First-principles data

We ran DFT-r2SCAN on a (021)-oriented K3 O5 V1 surface (#8) and found that its surface energy σ is 0.40 J m⁻².